r²SCAN run on amorphous InGaZnO_x (In/Ga/Zn molar ratio 1/3/2), H atom (neighbours Ga at 1.58 Å (which has 4 O), Zn at 2.09 Å (4 O); nearest O at 2.66 and 2.70 Å) at an O vacancy holding one H (charge 0; as H on metal; the missing O was bonded to 1 Ga and 3 Zn; nearest metals Zn at 1.4 Å, Ga at 1.8 Å, Ga at 3.2 Å, Zn at 3.4 Å and Ga at 3.6 Å) (remark: not checked against measurements; a learned potential made the glass; this form is never the stable one in HSE06) finished: isotropic hyperfine coupling a_iso(¹H) = 1.5 MHz, ¹H hyperfine interaction along the principal axis of weakest coupling = 0.6 MHz, ¹H HFCC (intermediate-magnitude principal component) = 0.7 MHz, principal value of A(¹H) with the largest magnitude = 3.2 MHz